DFT results

At the LAK level, a neutral Ag(i) center in monoclinic Ag2Mo3O16Te3 (C2) (relative to the pure elements, supercell of 24 atoms) (remark: doubtful: it includes the strain energy of another functional's geometry) shows a formation energy of 2.2 eV.
At the SevenNet-0 (machine-learned potential) level, a Zn(Co) center in tetragonal Co2HfSi2 (I4/mmm) (1 out of 10) shows a substitution energy of 1.5 eV.
At the vdW-DF3-opt2 level, tetragonal In3Sc12Ti (P4/mmm) shows a density of states within about 0.4 eV of the Fermi level of 1.455 states/eV per atom.
At the PBEsol level, the (110) surface of CaPtAs (Pmc21) (11.7 Å film) shows a surface energy of 1.2 J/m2.
According to r2SCAN, Fe4IrCoGe2 (P-4m2) has a density of states within about 0.4 eV of the Fermi level of 0.557 states/eV per atom, a spin polarisation near the Fermi level of -27.87 % and a largest spin moment on one atom of 2.938 μB.
At the PBEsol level, the (010) surface of Pd5Au (C2/m) (12.4 Å film) shows a work function of 4.9 eV.
According to PBEsol, a Cd(In) center in tetragonal InIr2U2 (P4/mbm) (1 out of 6) has a lattice constant a of 7.598 Å, a lattice constant c of 3.452 Å, a mean distance from the doped site to its 14 nearest neighbours of 3.227 Å and a change in volume per atom of -0.167 %.
According to HSE06, the (11-20) face of rhombohedral Mo4NbRu2Ti (R-3m) (8.8 Å thick) has a density of states within about 0.2 eV of the Fermi level of 0.640 states/eV per atom.
At the PET-OMat-S (machine-learned potential) level, Cu substituting for Mg in MgZrRuRh (P4mm) (1 in 8) shows a substitution energy of 1.2 eV.
At the rev-vdW-DF2 level, monoclinic S8Se2Sn4Ti (C2/m) shows a formation energy of -0.6 eV/atom.
According to PBEsol+DMFT, a Li(Cu) center in monoclinic CuSb2Ti5 (C2/c) (1 out of 4) has a largest lasting moment of a d shell in the paramagnet of 0.305 μB and a largest instantaneous moment of a d shell of 1.709 μB.
At the HSE06 level, monoclinic Cu6LaNi6 (C2/m) shows a density of states within about 0.4 eV of the Fermi level of 0.396 states/eV per atom.
At the r²SCAN+rVV10 level, the (101) face of tetragonal In3O2Y6 (I4/mmm) (4.6 Å thick) shows a surface energy of 1.1 J/m2.
According to r2SCAN, PdBiAs (P213) has a formation energy of -0.2 eV/atom.
At the MS0 level, a neutral v(S) center (site 4 of 5) in a sheet of Mo3S5Te (27-atom supercell) (remark: doubtful) shows an electron affinity of 4.2 eV.
According to r2SCAN, the (11-20) face of trigonal As2BaLaNi2 (P-3m1) (6.2 Å thick) has a surface energy of 1.1 J/m2.
According to EV93, a two-dimensional crystal of monoclinic PtSe4Zr (C2/m) (2-layer slab) has an electron affinity of 4.2 eV.
According to MS2, a neutral Mn(Pd) center in tetragonal Ge2MnPdSr (I-4m2) (25-atom supercell) (remark: doubtful: the run may have ended in a false, metastable or unconverged electronic or spin state) has a spin polarisation near the Fermi level of 14.60 % and a net spin moment of the cell of 22.05 μB.
According to PBEsol, a neutral v(S) center (next to 1 Cu, 2 In and 1 Sn) in orthorhombic AgCuIn2S8Sn2 (Imm2) (relative to the pure elements, supercell of 28 atoms) has a formation energy of 2.0 eV.
At the r2SCAN level, a Cr(Mn) center in tetragonal FeMnSn4 (I422) (1 out of 4) shows a lattice constant a of 6.669 Å, a lattice constant c of 5.400 Å, a mean distance from the doped site to its 10 nearest neighbours of 2.818 Å and a change in volume per atom of -0.426 %.
At the PET-MAD-S 1.6 (machine-learned potential) level, orthorhombic LaPdZn (Pnma) shows a formation energy of -0.7 eV/atom.
At the N12 level, the (100) face of tetragonal Cu2RuTa (I4/mmm) (3.6 Å thick) (remark: doubtful: it includes the strain energy of another functional's geometry) shows a surface energy of 2.2 J/m2.
At the LAK level, the (010) surface of orthorhombic ZnGeN2 (Pna21) (12.8 Å film) (remark: doubtful: it includes the strain energy of another functional's geometry) shows a surface energy of 1.9 J/m2.
According to PBEsol+SOC, tetragonal EuGe3Pt (I4mm) has a largest spin moment on one atom of 6.470 μB and a largest orbital moment on one atom, in size of 0.320 μB.
At the LDA level, a neutral v(P) center (4-fold site) in rhombohedral P3RbZn4 (R-3m) (32-atom supercell) (remark: doubtful: the moment doesn't fit the electron count, so bands are partly filled on this k-mesh) shows a net spin moment of the cell of 0.555 μB and a largest spin moment on one atom of 0.146 μB.
According to r2SCAN, a slab cut parallel to the (001) plane of Au2Cu3 (thickness ≈ 15 Å, Li substituted for the outermost Au) has a work function of 2.9 eV.
At the PBEsol level, the (100) face of tetragonal Pd2YZn4 (P42/mnm) (11.0 Å thick) shows a work function of 4.2 eV.
According to PBEsol, a neutral v(Ta) center (next to 2 Al and 12 Ta) in tetragonal AlTa8 (I4/mmm) (27-atom supercell) has a density of states within about 0.4 eV of the Fermi level of 1.018 states/eV per atom.
At the r2SCAN level, the (100) face of tetragonal Hf8Sn (I4/mmm) (9.5 Å thick) shows a surface energy of 2.1 J/m2.
At the LAK level, scheelite-type calcium molybdenum oxide (I41/a) (remark: doubtful: it includes the strain energy of another functional's geometry) shows a formation energy of -2.9 eV/atom. When CaMoO4 (I41/a) is measured, the formation enthalpy is -369.5 kcal/mol (298 K).
According to MACE-MPA-0 (machine-learned potential), hexagonal Ge2Ni6Si (P-62m) has an elastic constant C44 of 91.76 GPa, a Poisson's ratio (Hill average) of 0.340, a longitudinal speed of sound in a polycrystal of 5.647 km/s, a transverse speed of sound in a polycrystal of 2.778 km/s and an elastic Debye temperature of 410.0 K.
At the r2SCAN level, the (100) face of tetragonal BNaO4Ti (I-4) (12.3 Å thick) shows an electron affinity of 3.9 eV.